With r2SCAN+U, we obtain for CdFeSn(PO4)3 (R3c, No. 161) a largest magnetic moment from the spin density integrated over an atomic sphere of 4.04 Bohr magnetons, an avg. spin splitting (VBM − 1 eV to VBM) of 0.008 eV, a mean spin splitting ⟨ΔE_s⟩ of the empty bands (lowest 1 eV) of 0.002 eV and an altermagnetic stabilisation energy, min E_other − min E_AM of 5.6 meV per magnetic atom.

With DFT-r2SCAN, we obtain for Rb2AuF6 (C2/m) a largest magnetic moment from the spin density integrated over an atomic sphere of 0.39 Bohr magnetons.

Calculations on Mn2GeC (P63/mmc, No. 194) with DFT-r2SCAN yield a largest magnetic moment from the spin density integrated over an atomic sphere of 2.10 Bohr magnetons and an altermagnetic stabilisation energy, min E_other − min E_AM of -75 meV per magnetic atom.

With r2SCAN+rVV10, we obtain for GdScS2I2 (Pmm2) a largest magnetic moment from the spin density integrated over an atomic sphere of 6.95 Bohr magnetons.

Calculations on Ba2FeV2O8(OH) (P21/m) with r2SCAN+U yield a largest magnetic moment from the spin density integrated over an atomic sphere of 4.02 Bohr magnetons, an avg. spin splitting (VBM − 1 eV to VBM) of 0.018 eV, a mean spin splitting ⟨ΔE_s⟩ of the empty bands (lowest 1 eV) of 0.004 eV and an altermagnetic stabilisation energy, min E_other − min E_AM of 0.0 meV per magnetic atom.

With DFT-r2SCAN, we obtain for VFeGe (Ima2) a largest magnetic moment from the spin density integrated over an atomic sphere of 2.51 Bohr magnetons and an altermagnetic stabilisation energy, min E_other − min E_AM of -56 meV per magnetic atom.

Calculations on Mn2FeZn (P4mm) with DFT-r2SCAN yield a largest magnetic moment from the spin density integrated over an atomic sphere of 3.72 Bohr magnetons.

Calculations on Sc4CoZn (C2/c) with DFT-r2SCAN yield a largest magnetic moment from the spin density integrated over an atomic sphere of 0.18 Bohr magnetons.

With DFT-r2SCAN, we obtain for Co2Zn3Si (Fd-3m, No. 227) a largest magnetic moment from the spin density integrated over an atomic sphere of 0.62 Bohr magnetons.

Calculations on LiReO3 (R3c) with DFT-r2SCAN yield a largest magnetic moment from the spin density integrated over an atomic sphere of 0.59 Bohr magnetons and an altermagnetic stabilisation energy, min E_other − min E_AM of -27 meV per magnetic atom.

With r2SCAN+U, we obtain for BeNiPdO4 (Imma, No. 74) a largest magnetic moment from the spin density integrated over an atomic sphere of 1.68 Bohr magnetons and an altermagnetic stabilisation energy, min E_other − min E_AM of -12 meV per magnetic atom.

With DFT-r2SCAN, we obtain for Rb4KAg3F12 (I4/mmm, No. 139) a largest magnetic moment from the spin density integrated over an atomic sphere of 0.83 Bohr magnetons.